First-principles data

With r²SCAN, we obtain for Mn2Ga [Pnma] a NN Mn–Ga separation of 2.57 Å. With r²SCAN+rVV10, we obtain for C6H4KNO3 [P2_1/c] a NN C–H separation of 1.08 Å, a NN O–N separation of 1.24 Å, a NN C–O separation of 1.27 Å, a NN C–N separation of 1.40 Å and a NN K–O separation of 2.67 Å. Calculations on CaPtAl [Pnma] with r²SCAN yield a NN Pt–Al separation of 2.57 Å and a NN Ca–Pt separation of 2.97 Å. With r²SCAN, we obtain for TbErO2(O2) [Cm] a minimum O–O interatomic distance of 1.48 Å, a NN Er–O separation of 2.22 Å and a NN Tb–O separation of 2.24 Å. With r²SCAN, we obtain for CoNi3 [Pmmm] a minimum Co–Co interatomic distance of 2.44 Å and a minimum Ni–Ni interatomic distance of 2.44 Å. With r²SCAN, we obtain for Cu6AsSe2 [C2/c] a NN Cu–As separation of 2.40 Å and a NN Cu–Se separation of 2.41 Å. With r²SCAN, we obtain for Nb2RuTe4 [C2/m] a NN Ru–Te separation of 2.65 Å and a NN Nb–Te separation of 2.73 Å. With r²SCAN, we obtain for IrGe2 [I4/mcm] a minimum Ge–Ge interatomic distance of 2.50 Å and a NN Ir–Ge separation of 2.63 Å. With r²SCAN, we obtain for LaNiPdSi2 [I-4m2] a NN Ni–Si separation of 2.42 Å, a NN Pd–Si separation of 2.42 Å and a NN La–Si separation of 3.22 Å. With r²SCAN, we obtain for CoNi [R-3m] a minimum Co–Co interatomic distance of 2.45 Å and a minimum Ni–Ni interatomic distance of 2.46 Å. With r²SCAN, we obtain for YScMgRu [P4mm] a NN Sc–Ru separation of 2.75 Å, a NN Y–Ru separation of 2.94 Å and a NN Sc–Mg separation of 3.25 Å. Calculations on C2H12Cl4N4O2OsS2 [P-4] with r²SCAN+rVV10 yield a NN O–H separation of 0.97 Å, a NN N–H separation of 1.01 Å, a NN C–N separation of 1.31 Å, a NN C–S separation of 1.75 Å, a NN Os–S separation of 2.27 Å and a NN Os–Cl separation of 2.35 Å. Calculations on Ru2PtAl3 [P4/mmm] with r²SCAN yield a NN Ru–Al separation of 2.53 Å and a NN Pt–Al separation of 2.67 Å. With r²SCAN, we obtain for CaAgAl3 [Cmcm] a NN Ag–Al separation of 2.57 Å and a NN Ca–Al separation of 3.20 Å. Calculations on Y5PdGa2 [Pbam] with r²SCAN yield a NN Y–Pd separation of 2.85 Å and a NN Y–Ga separation of 3.02 Å. Calculations on NaZnAsSe3 [P2_1/m] with r²SCAN+rVV10 yield a NN As–Se separation of 2.41 Å, a NN Zn–Se separation of 2.45 Å and a NN Na–Se separation of 3.01 Å. With r²SCAN, we obtain for Y2Rh4Ga5 [Fmmm] a NN Rh–Ga separation of 2.48 Å and a NN Y–Rh separation of 3.07 Å. Calculations on CuNiCo4Se8 [F-43m] with r²SCAN yield a NN Ni–Se separation of 2.30 Å, a NN Cu–Se separation of 2.34 Å and a NN Co–Se separation of 2.36 Å. With r²SCAN, we obtain for KCuHfSe2S [Cmcm] a NN Cu–S separation of 2.32 Å, a NN Cu–Se separation of 2.40 Å, a NN Hf–S separation of 2.61 Å and a NN K–S separation of 3.24 Å. With r²SCAN, we obtain for Fe4Pt5Al [P4/mmm] a NN Pt–Al separation of 2.61 Å and a NN Fe–Pt separation of 2.68 Å. Calculations on Li2BaGeTe4 [I-42m] with r²SCAN+rVV10 yield a NN Ge–Te separation of 2.58 Å, a NN Li–Te separation of 2.83 Å and a NN Ba–Te separation of 3.56 Å. With r²SCAN+rVV10, we obtain for Ta3Br7 [Cmce] a NN Ta–Br separation of 2.58 Å. With r²SCAN+rVV10, we obtain for Mg3Ga2Se6 [R3] a NN Ga–Se separation of 2.42 Å and a NN Mg–Se separation of 2.46 Å. Calculations on Nb4InC2S [P-6m2] with r²SCAN yield a NN Nb–C separation of 2.18 Å, a NN Nb–S separation of 2.59 Å and a NN Nb–In separation of 3.05 Å. Calculations on ScMgPt6 [P4/mmm] with r²SCAN yield a NN Mg–Pt separation of 2.78 Å, a minimum Pt–Pt interatomic distance of 2.78 Å and a NN Sc–Pt separation of 2.80 Å. Calculations on Mg8Al3 [P-1] with r²SCAN yield a NN Mg–Al separation of 2.81 Å. Calculations on Ca3CuAl3Ge2 [P-62m] with r²SCAN yield a NN Cu–Al separation of 2.71 Å, a NN Al–Ge separation of 2.74 Å and a NN Ca–Cu separation of 2.92 Å. With r²SCAN, we obtain for MgGaRhO4 [Imma] a NN Ga–O separation of 1.84 Å, a NN Mg–O separation of 2.04 Å and a NN Rh–O separation of 2.05 Å. With r²SCAN, we obtain for Sc2Ru5ZnSi2 [P4/mbm] a NN Ru–Si separation of 2.34 Å, a NN Ru–Zn separation of 2.61 Å and a NN Sc–Si separation of 2.69 Å. With r²SCAN, we obtain for CoIrPt2 [R3m] a NN Co–Ir separation of 2.55 Å, a NN Co–Pt separation of 2.61 Å and a minimum Pt–Pt interatomic distance of 2.71 Å. Calculations on Hf2PtGe2 [C2/m] with r²SCAN yield a NN Pt–Ge separation of 2.45 Å and a NN Hf–Ge separation of 2.71 Å. Calculations on Mg3RuIr2Sn3 [P-62m] with r²SCAN yield a NN Ru–Sn separation of 2.69 Å, a NN Ir–Sn separation of 2.72 Å and a NN Mg–Ir separation of 2.85 Å.